Calculated properties

Calculations on NiAgCsCl6 [P312] with r2SCAN+U+rVV10 yield a volume of 30.0 Å3/atom. With r2SCAN+rVV10, we obtain for AgPmSrTe3 [P21/m] a volume of 32.4 Å3/atom. Calculations on Ir4RhNb [Cmmm] with r²SCAN yield a volume of 14.6 Å3/atom. Calculations on GdHgSbO [P4/nmm] with r²SCAN yield a volume of 21.8 Å3/atom. Calculations on Ni2CoSc3 [P4/mmm] with r²SCAN yield a volume of 15.6 Å3/atom. With r²SCAN, we obtain for Pd5CaSb2 [Immm] a volume of 19.5 Å3/atom. Calculations on Ga6ZnMg [P4/mmm] with r²SCAN yield a volume of 18.6 Å3/atom. With r²SCAN, we obtain for Al4V2Nb [I4/mmm] a volume of 15.3 Å3/atom.